Simulation summary

HSE06 hybrid DFT run on potassium calcium neptunium oxide (K2Ca2NpO6) (No. 12) finished: computed band gap = 4.33 eV
HSE06 hybrid DFT run on KVO8I2 (No. 14) finished: computed band gap = 4.19 eV